Ba3Nb2ZrO9 (P-3m1) was studied in SevenNet-0 (machine-learned potential), where its second-order elastic constant C<sub>44</sub> equals 82.02 GPa, its Poisson's ratio from the Hill-averaged bulk and shear moduli equals 0.295, its polycrystalline P-wave velocity equals 6.324 km s⁻¹, its transverse wave speed c<sub>T</sub> in a polycrystalline solid equals 3.408 km s⁻¹ and its Debye temperature from elastic wave velocities equals 462.7 K.

Within r²SCAN, CaGeAs<sub>2</sub> (No. 122) (at p = 0.5 GPa) is found to have a computed lowest direct bandgap of 1.275 eV.

FeRu<sub>3</sub> (No. 139) was studied in SevenNet-l3i5 (machine-learned potential) (remark: not the ground state), where its E<sub>form</sub> equals 0.2 eV/atom.

Within r²SCAN, Ca<sub>2</sub>RhZnO<sub>6</sub> (No. 12) is found to have a lattice constant a of 9.412 Å, a unit cell dimension b of 5.443 Å, a cell length c of 5.517 Å, a ρ<sub>calc</sub> of 4.942 g/cc, a mean nearest-neighbor separation of 2.015 Å and a ∠(a, c) of the conventional cell of 125.0 degrees.

MoCrPt<sub>6</sub> (No. 123) was studied in GGA-PBEsol, where its V/N equals 15 Å3/atom.

Within GGA-PBEsol, LaCmBr<sub>3</sub>Cl<sub>3</sub> (No. 174) (-3% uniaxial strain parallel to [11-20]) is found to have a largest local spin magnetic moment μ<sub>spin</sub> of 6.729 Bohr magnetons, a strain energy of 2.917 meV/atom and a σ (uniaxial, tension positive) of -1.093 GPa.

Sn<sub>4</sub>H<sub>8</sub>N<sub>2</sub>S<sub>2</sub> (No. 15) (+1% biaxial strain parallel to (001)) was studied in rVV10, where its computed energy band gap equals 1.1 eV.

Within DSH, LaAu<sub>2</sub>InO<sub>4</sub> (No. 12) is found to have a computed energy band gap of 2.9 eV.